Calculated properties

Compound  Symmetry  Functional  Result
Re₃La₂O₉  I23  HSE06  atomic volume 13.2 Å³ per atom
GaInS  P2₁/c  r2SCAN+rVV10  E_f -0.50 eV/atom
Al₈Fe₃Mo  P4/mmm  r2SCAN  theoretical density 4.96 g/cm3; energy relative to the most stable decomposition products 92 meV atom⁻¹; atomisation energy per atom 4.23 eV/atom; DOS at the Fermi level 0.31 per eV per atom
Ba3WInP4  C2/c  PET-MAD, harmonic, on a structure that the potential relaxed and DFT didn't  minimum optical mode frequency at Γ from a machine-learning force field (MLFF, imaginary modes negative) 22 cm⁻¹; ML-potential frequency of the top Gamma-point phonon excluding the LO shift 441 cm⁻¹; MLIP-predicted frequency of the softest cell-doubling mode (negative for an unstable mode) 12 cm⁻¹; most negative phonon frequency (MLIP, 0 if no imaginary modes) 0 cm⁻¹; highest phonon wavenumber calculated with a machine-learning force field 443 cm⁻¹; first moment of the normalised phonon DOS from a machine-learned potential 159 cm⁻¹